DFT results

[Boltzmann equation in r²SCAN] CsCl-type ScAl, temperature: 300: average phonon linewidth-to-frequency ratio at 300 K from the Boltzmann transport equation with r2SCAN = 1.76 %, off-diagonal share of the lattice thermal conductivity at 300 K from r2SCAN Boltzmann transport = 2.37 %